With r2SCAN+rVV10, we obtain for Bi2Sn4Se7 in C2/m, no. 12 an elastic modulus c11 of 63.4 GPa, an elastic modulus c12 of 7.4 GPa, an elastic modulus c13 of 21.2 GPa, an elastic modulus c22 of 132 GPa, an elastic modulus c23 of 9.0 GPa and an elastic modulus c33 of 78.6 GPa.
Calculations on Co5PdPt6 in Cmmm, no. 65 with r2SCAN yield a density of states at the Fermi energy of 0.54 per eV per atom.